{"formula": "C2 Li1 Mn1 O6", "sg": "P-1", "xc": "r2SCAN+U", "maximum phonon frequency [cm^-1]": 1608, "highest zone-center longitudinal optical phonon frequency [cm^-1]": 1605, "mean phonon frequency [cm^-1]": 577, "T_D derived from the average phonon frequency [K]": 1106, "max. phononic bandgap width [cm^-1]": 225, "zero-point energy [meV atom⁻¹]": 107.3}
{"formula": "defect chalcopyrite zinc aluminum telluride", "xc": "r2SCAN and r2SCAN+rVV10", "clamped-ion dielectric permittivity ε(∞)": 7.37, "ε_ion": 2.29, "refractive index (RI)": 2.72, "birefringence δ": 0.009, "normal-incidence reflectivity from ε_∞": 0.213, "electronic polarisability [Å³ per formula unit]": 34.6}
{"formula": "half-Heusler LiGaSi", "case": "holes in the valence band", "xc": "r2SCAN with spin–orbit coupling", "remark": "The undoped crystal's own electrons and holes change the coefficient by 10 μV/K or more up to 10¹⁹ per cm³ at 600 K and up to 10²⁰ at 900 K, and the second set's often at heavier doping and lower temperature too. Those values hang on the gap, and on giving electrons and holes the same relaxation time. r2SCAN usually makes a gap too narrow. HSE06 gives these bands a gap of 0.54 eV", "thermopower at 300 K for a doping level of 1e+18 cm⁻³ [μV/K]": 456, "thermopower at 300 K for a doping level of 1e+19 cm⁻³ [μV/K]": 267, "thermopower at 300 K for a doping level of 1e+20 cm⁻³ [μV/K]": 106, "thermopower at 300 K for a doping level of 1e+21 cm⁻³ [μV/K]": 24}
{"formula": "Ho1 Zn3", "sg": "Pnma", "xc": "DFT (r2SCAN)", "superconducting energy gap in the absence of 4f moments [meV]": 0.044, "London penetration depth λ_L without 4f magnetic moments [nm]": 62, "coherence length ξ neglecting 4f moments [nm]": 1700, "renormalized Sommerfeld coefficient γ_0(1 + λ_ep) [mJ/(K² mol of formula units)]": 5.3, "N_↑(E_F) + N_↓(E_F) [per eV per atom]": 0.40, "unscreened plasma frequency [eV]": 3.8}